Simulation summary

Cr2AgS4(001) (C2/m), 5.3 Å thin film; LDA; electronic density of states near the Fermi level (within about 0.2 eV) 0.749 states/eV per atom
Cd3HgS4 (P-4m2), Sb substituting for S (next to 4 Cd), 1 in 16; HSE06 (remark: doubtful); calculated largest spacing between adjacent energy levels near the Fermi level 0.343 eV; total spin moment per cell 1 μ_B; largest atomic spin magnetic moment 0.432 μ_B
CaNb6Sn6 (P6/mmm), substitutional Pb on the Sn site (Pb_{Sn}) (site 2 of 3), substituted fraction x = 1/18; r²SCAN; a-axis lattice constant 5.791 Å; c-axis length 9.741 Å; ⟨d⟩ from the doped site to its 6 NNs 2.965 Å; atomic volume change ΔΩ/Ω_0 0.297 %
TaW3 (P4/mmm), substitutional Nb on the W site (Nb_{W}) (next to 8 W), substituted fraction x = 1/24; r²SCAN; a-axis lattice constant 4.523 Å; c-axis length 3.199 Å; ⟨d⟩ from the doped site to its 8 NNs 2.789 Å; atomic volume change ΔΩ/Ω_0 0.348 %
Ba3MgAg2(110) (P4/mmm), 5.7 Å thin film; HISS; calculated energy gap 0.0 eV
Ta3Mo4 (I4/mmm); PBEsol (remark: without LO-TO splitting); highest Γ-point phonon frequency 274 cm⁻¹
In2GaAlSe6(001) (C2/c), 10.5 Å thin film; HISS; IP 6.9 eV
HfZr5Ru4(110) (P4/mmm), 4.6 Å thin film; r2SCAN+SOC (remark: doubtful: it includes the strain energy of another functional's geometry); E_surf 1.9 J m-2
Pb5SSe2Te2(100) (I4mm), 9.3 Å thin film; PET-OMat-S (machine-learned potential); E_surf 0.2 J m-2
L12 TiPd3(311), 7.0 Å thin film; LDA; calculated energy gap 0.0 eV
Al2Ga4SeS5 (Cm); rev-vdW-DF2; V/N 22 A^3/atom
CuGaBr4 (I-4), neutral Ga monovacancy (V_{Ga}), 30-site supercell; HSE06; calculated largest spacing between adjacent energy levels near the Fermi level 2.375 eV; calculated E_LUMO − E_HOMO 0.438 eV; total spin moment per cell 3 μ_B; largest atomic spin magnetic moment 0.350 μ_B
BaCuBi (P-6m2), neutral Bi vacancy, 24-atom cell; AM05; electronic density of states near the Fermi level (within about 0.4 eV) 0.505 states/eV per atom
Ni5Ge (Cmmm), (010) surface, 15.5 Å film; HSE06 (remark: doubtful: the cells may be in different spin or electronic states, so their differences needn't come from the stated change); net spin moment 0.5 μB/atom
LiZrRhSn(110) (F-43m), 6.8 Å thin film; PBEsol; E_surf 1.7 J m-2
ScRu2Ga2 (P4/mbm), (100) surface, 7.0 Å film; r2SCAN+SOC; electronic density of states near the Fermi level (within about 0.2 eV) 0.578 states/eV per atom